Simulation summary

GaAl4As4Sb (R3m)
functional: GGA-PBEsol
wavenumber of the lowest-lying optical phonon at the Brillouin zone centre (negative if imaginary): 39.61 1/cm

Pb3Si2C3 (Amm2)
functional: PET-OMAD-S (machine-learned potential)
remark: doubtful: it relaxed to a cell whose proportions differ from the given one's by over 8%
wavenumber of the lowest-lying optical phonon at the Brillouin zone centre (negative if imaginary): -80.02 1/cm

GeSi7C8 (P3m1)
functional: GGA-PBEsol
wavenumber of the lowest-lying optical phonon at the Brillouin zone centre (negative if imaginary): 94.85 1/cm
average electronic part of the relative permittivity: 7.295
directionally averaged long-wavelength refractive index: 2.701
linear birefringence (e-ray index minus o-ray index): 0.062

Ge<sub>2</sub>CdZnO<sub>4</sub> (Pm, monoclinic)
functional: MACE-MPA-0 (machine-learned potential)
wavenumber of the lowest-lying optical phonon at the Brillouin zone centre (negative if imaginary): -71.42 1/cm

cubic perovskite CaMoO3 (Pm-3m)
functional: PBEsol+U
wavenumber of the lowest-lying optical phonon at the Brillouin zone centre (negative if imaginary): -72.79 1/cm

SbI3, sheet, -0.8% biaxial strain in its plane
functional: r²SCAN
wavenumber of the lowest-lying optical phonon at the Brillouin zone centre (negative if imaginary): 30.75 1/cm

C15 NaAu<sub>2</sub>
functional: r²SCAN
wavenumber of the lowest-lying optical phonon at the Brillouin zone centre (negative if imaginary): 54.33 1/cm

CdAlTlTe4 (I-4)
functional: SevenNet-l3i5 (machine-learned potential)
wavenumber of the lowest-lying optical phonon at the Brillouin zone centre (negative if imaginary): 42.59 1/cm

NaAuHg (P-6m2, hexagonal)
functional: GGA-PBE
wavenumber of the lowest-lying optical phonon at the Brillouin zone centre (negative if imaginary): 39.36 1/cm

rocksalt silver bromide (Fm-3m, cubic), (111) in-plane biaxial strain of +1%
functional: AM05
wavenumber of the lowest-lying optical phonon at the Brillouin zone centre (negative if imaginary): 79.54 1/cm

RbTaO3 (Amm2)
functional: r²SCAN
wavenumber of the lowest-lying optical phonon at the Brillouin zone centre (negative if imaginary): 40.87 1/cm

Ga<sub>2</sub>NAs (P-4m2, tetragonal)
functional: revPBE
wavenumber of the lowest-lying optical phonon at the Brillouin zone centre (negative if imaginary): 96.16 1/cm